Within HSE06 hybrid DFT, a V_O–2H complex near the a-Al2O3/bixbyite In2O3(001) interface (2.4 Å into the bixbyite In2O3 from interface 1) (remark: one site in one model; the passivant doesn't stay bonded at the defect; a nearby site is lower; a lower state of another sort isn't counted; its depth differs with its charge; not checked against measurements) is found to have a binding energy (positive if bound) relative to 2 separate atoms of interstitial H 7.3 Å into the bixbyite In2O3 (Fermi level at the VBM of bixbyite In2O3) of -0.74 eV and a binding energy (positive if bound) relative to 2 separate atoms of interstitial H 7.3 Å into the bixbyite In2O3 (Fermi level at mid-gap of bixbyite In2O3) of -0.74 eV.